Simulation summary

Q: What does r2SCAN+rVV10 give for ferroelectric orthorhombic ZrO<sub>2</sub>(210) covered by 413 MAX phase AlTi<sub>4</sub>N<sub>3</sub>(0001) (remark: this method failed a lab check: work of separation)?
A: The W<sub>sep</sub> is 2.17 J m⁻².